With LAK + Boltzmann transport with a constant mean free path, we obtain for hexagonal AlAuLu in P-62m (geometry optimized at the r²SCAN level) (remark: the same calculation in r2SCAN missed its lab check; so anisotropic that a polycrystal's value can lie far from the mean) an ordinary low-field Hall coefficient RH for B ∥ a at 295 K (negative for electrons) of 1.83 ×10⁻¹⁰ m³/C, an ordinary Hall resistivity per unit field ρH/B at 295 K for weak B along c (negative for electron-like conduction) of 9.14 ×10⁻¹⁰ m³/C and an ordinary Hall coefficient R0 in the weak-field limit at 295 K, averaged over directions (negative for electron-like carriers) of 4.27 ×10⁻¹⁰ m³/C.

With r2SCAN + Boltzmann transport with a constant mean free path, we obtain for Y2Au2Sn in P42/mnm (r2SCAN structure) (remark: this method missed its lab check; the bands' parts of the mean Hall coefficient nearly cancel, so unequal scattering could change even its sign; so anisotropic that a polycrystal's value can lie far from the mean) an ordinary low-field Hall coefficient RH for B ∥ a at 295 K (negative for electrons) of -4.91 ×10⁻¹⁰ m³/C, an ordinary Hall resistivity per unit field ρH/B at 295 K for weak B along c (negative for electron-like conduction) of 2.68 ×10⁻¹⁰ m³/C and an ordinary Hall coefficient R0 in the weak-field limit at 295 K, averaged over directions (negative for electron-like carriers) of -2.38 ×10⁻¹⁰ m³/C.

Calculations on rock-salt PZr (geometry optimized at the r²SCAN level) with PBEsol + Boltzmann transport with a constant relaxation time (remark: the same calculation in r2SCAN missed its lab check on Hall coefficients for a constant mean free path) yield an ordinary RH at 295 K (low-field limit, negative if electron-like) of -2.04 ×10⁻¹⁰ m³/C.

With LAK + Boltzmann transport with a constant mean free path, we obtain for orthorhombic LaNiSn in Pnma (r²SCAN geometry, b < c < a setting) (remark: the same calculation in r2SCAN missed its lab check) an ordinary low-field Hall coefficient RH for B ∥ a at 295 K (negative for electrons) of 5.36 ×10⁻¹⁰ m³/C, an ordinary Hall coefficient R0 at 295 K in a weak field parallel to b (negative for electron-like carriers) of 4.00 ×10⁻¹⁰ m³/C, an ordinary Hall resistivity per unit field ρH/B at 295 K for weak B along c (negative for electron-like conduction) of 0.090 ×10⁻¹⁰ m³/C and an ordinary Hall coefficient R0 in the weak-field limit at 295 K, averaged over directions (negative for electron-like carriers) of 3.15 ×10⁻¹⁰ m³/C.

With r2SCAN+SOC + Boltzmann transport with a constant mean free path, we obtain for tetragonal BaGa4 in I4/mmm (geometry optimized at the r²SCAN level) (remark: the same calculation in r2SCAN missed its lab check; the mean Hall coefficient's sign depends on the scattering that is assumed) an ordinary low-field Hall coefficient RH for B ∥ a at 295 K (negative for electrons) of -0.671 ×10⁻¹⁰ m³/C, an ordinary Hall resistivity per unit field ρH/B at 295 K for weak B along c (negative for electron-like conduction) of -3.91 ×10⁻¹⁰ m³/C and an ordinary Hall coefficient R0 in the weak-field limit at 295 K, averaged over directions (negative for electron-like carriers) of -1.75 ×10⁻¹⁰ m³/C.

Calculations on SrCu in P63/mmc (r2SCAN structure) with r2SCAN+SOC + Boltzmann transport with a constant mean free path (remark: the same calculation in r2SCAN missed its lab check; without dispersion, so weakly bound layers or chains may lie too far apart) yield an ordinary low-field Hall coefficient RH for B ∥ a at 295 K (negative for electrons) of -4.49 ×10⁻¹⁰ m³/C, an ordinary Hall resistivity per unit field ρH/B at 295 K for weak B along c (negative for electron-like conduction) of 3.85 ×10⁻¹⁰ m³/C and an ordinary Hall coefficient R0 in the weak-field limit at 295 K, averaged over directions (negative for electron-like carriers) of -1.71 ×10⁻¹⁰ m³/C.

With r2SCAN+SOC + Boltzmann transport with a constant relaxation time, we obtain for tetragonal Ge2MgY2 in P4/mbm (geometry optimized at the r²SCAN level) (remark: the same calculation in r2SCAN missed its lab check on Hall coefficients for a constant mean free path) an ordinary low-field Hall coefficient RH for B ∥ a at 295 K (negative for electrons) of -1.79 ×10⁻¹⁰ m³/C, an ordinary Hall resistivity per unit field ρH/B at 295 K for weak B along c (negative for electron-like conduction) of 20.4 ×10⁻¹⁰ m³/C and an ordinary Hall coefficient R0 in the weak-field limit at 295 K, averaged over directions (negative for electron-like carriers) of 5.62 ×10⁻¹⁰ m³/C.

With LAK + Boltzmann transport with a constant relaxation time, we obtain for LaCu2 in P6/mmm (r2SCAN structure) (remark: the same calculation in r2SCAN missed its lab check on Hall coefficients for a constant mean free path; the mean Hall coefficient's sign depends on the scattering that is assumed) an ordinary low-field Hall coefficient RH for B ∥ a at 295 K (negative for electrons) of -0.814 ×10⁻¹⁰ m³/C, an ordinary Hall resistivity per unit field ρH/B at 295 K for weak B along c (negative for electron-like conduction) of -1.21 ×10⁻¹⁰ m³/C and an ordinary Hall coefficient R0 in the weak-field limit at 295 K, averaged over directions (negative for electron-like carriers) of -0.945 ×10⁻¹⁰ m³/C.